Calculated properties

PBEsol run on ordered W0.5Mo0.5O3 (No. 103) (remark: doubtful) finished: effective mass of electrons = 0.24 m_e
PBEsol run on Au2GeS3 (Fdd2) finished: effective mass of electrons = 0.37 m_e
revPBE run on CdLaYO4 (No. 107) finished: effective mass of electrons = 0.70 m_e
rSCAN run on LiPF4 (P-43m) finished: effective mass of electrons = 2.04 m_e
PBEsol run on Au8O3S (No. 111), -1.6% biaxial strain in the (001) plane finished: effective mass of electrons = 0.59 m_e
revPBE run on ordered Ge0.5Si0.5O2 (No. 9), +1.6% biaxial strain in the (001) plane, other dimensions held finished: effective mass of electrons = 0.79 m_e
PBEsol run on Pb3HfTi2O9 (No. 35) (remark: doubtful) finished: effective mass of electrons = 0.92 m_e
LDA run on ordered Ge1.5Sn1.5N4 (No. 174) finished: effective mass of electrons = 0.15 m_e
GLLB-SC run on Ruddlesden-Popper Sr2ZrO4 (I4/mmm), -2.4% uniaxial strain along [001], other dimensions held (remark: doubtful) finished: effective mass of electrons = 0.62 m_e
PBEsol run on GaAl2As3 (No. 44), at 3 GPa (remark: doubtful) finished: effective mass of electrons = 0.31 m_e
PBEsol run on ordered TlGaSe0.5Te1.5 (No. 42) (remark: doubtful: the gap is so narrow that the bands may be inverted) finished: effective mass of electrons = 0.13 m_e
PBE+D3(BJ) run on Hf2ZrS6 (No. 12), -3% biaxial strain in the (001) plane (remark: doubtful) finished: effective mass of electrons = 0.42 m_e
rSCAN run on hexagonal Na3Sb finished: effective mass of electrons = 0.11 m_e
vdW-DF-cx run on Mg2PBr (R3m) finished: effective mass of electrons = 0.19 m_e
PBEsol run on Ge2SnTiO6 (No. 123) finished: effective mass of electrons = 0.28 m_e
LDA run on Zr3TiSe8 (Pmm2) finished: effective mass of electrons = 5.07 m_e
PBE run on cubic double perovskite Ba2BiTaO6, +3% uniaxial strain along [111] finished: effective mass of electrons = 0.56 m_e
PBE+D3 run on GaTe, atomically thin sheet finished: effective mass of electrons = 0.29 m_e
PBE run on ordered Cd0.25Zn0.75Se (No. 160) finished: effective mass of electrons = 0.08 m_e
LDA run on ordered Sn0.5Ge0.5S (No. 11), on the lattice of SnGeSe2 (remark: doubtful) finished: effective mass of electrons = 0.32 m_e
PBEsol run on GaScO3 (No. 146) finished: effective mass of electrons = 0.47 m_e
r²SCAN run on CsKMgSe2 (No. 115), at 1.5 GPa finished: effective mass of electrons = 0.42 m_e
mBJ run on ordered PbS0.375Se0.625 (No. 6), +0.8% biaxial strain in the (001) plane (remark: doubtful) finished: effective mass of electrons = 0.23 m_e
LDA run on ordered Ba0.5Sr0.5ZrO3 (No. 44), at 4 GPa finished: effective mass of electrons = 0.62 m_e